- ordered Hf₀.₅Zr₀.₅Os (space group Fm3̄m): r²SCAN compression modulus 228 GPa
- Li1 Y4 Zn3 (space group I4/mmm): r²SCAN compression modulus 56 GPa
- Cr1 F1 O1 (space group Pmmn): r²SCAN+U+rVV10 compression modulus 84 GPa
- Ca1 Mo1 O6 Sr2 (space group P2₁/c): r²SCAN compression modulus 126 GPa
- Cu7 Mn11 O24 (space group P1): r²SCAN+U compression modulus 164 GPa
- ordered Hf₀.₅Ti₀.₅N (space group P4/mmm): r²SCAN compression modulus 283 GPa
- Sc5 Se3 (space group Pnma): r²SCAN compression modulus 78 GPa
- SnGeTe2 (space group Pm): r²SCAN compression modulus 30 GPa
- Cs2 Ni1 O2 (space group I4/mmm): r²SCAN+U+rVV10 compression modulus 29 GPa
- Ni2 Se2 Tl1 (space group I4/mmm): r²SCAN compression modulus 48 GPa
- Ca1 Fe1 Mg14 O16 (space group Pmmm): r²SCAN+U+rVV10 compression modulus 164 GPa
- ordered Ga₀.₈Al₀.₂Sb (space group R3m): r²SCAN+rVV10 compression modulus 56 GPa